r2SCAN+rVV10 gives Co_6 supported on α-cristobalite SiO₂(101) at a surface NH₂ coverage of 4.9 nm⁻² (lowest total energy among the structures sampled, no cluster-surface reaction) (remark: this method missed its lab check; may include a change of the surface itself; the surface is metastable, as it has a lower form) an E_b = [n E_adatom/slab − E_cluster/slab − (n − 1) E_slab]/n of 1.24 eV, an energy required to detach a single atom from the cluster onto the bare surface as an isolated adatom of 2.25 eV, a binding energy per atom relative to free atoms (positive = bound) of 2.76 eV and a splitting energy into 3-atom + 3-atom adsorbed clusters of 3.79 eV.

PBEsol gives Ti_3/m-HfO₂(1̄11) (clean surface) (lowest total energy among the structures sampled, no cluster-surface reaction) (remark: the same calculation in r2SCAN+rVV10 missed its lab check; rests on an intact structure that is metastable against reacting with the surface) an E_b = [n E_adatom/slab − E_cluster/slab − (n − 1) E_slab]/n of 1.16 eV and an energy required to detach a single atom from the cluster onto the bare surface as an isolated adatom of 2.23 eV.

rev-vdW-DF2 gives Nb2 adsorbed on single-layer 1T-SnS₂ (putative global minimum, including any reaction with the surface) (remark: the same calculation in r2SCAN+rVV10 missed its lab check; it reacts with the surface, and a lower structure may well be missing) an E_b = [n E_adatom/slab − E_cluster/slab − (n − 1) E_slab]/n of 0.70 eV and an energy per atom above the bulk-metal reference of -0.08 eV.

r2SCAN+rVV10 gives an adsorbed ruthenium cluster of 6 atoms on single-layer MoTe₂ (lowest total energy among the structures sampled, no cluster-surface reaction) (remark: this method missed its lab check; an atom lies within the surface; includes the cost of raising sunken adatoms to the surface; rests on an intact structure that is metastable against reacting with the surface; its magnetic state differs between methods) an E_b = [n E_adatom/slab − E_cluster/slab − (n − 1) E_slab]/n of -0.10 eV and an energy required to detach a single atom from the cluster onto the bare surface as an isolated adatom of 0.70 eV.